revTPSS predicts that Cu3Sc2YO6 (space group C2/m) (remark: doubtful: it includes the strain energy of another functional's geometry) has an energy of mixing from ScCuO2 and YCuO2 in the R-3m structure of 10.32 meV/atom.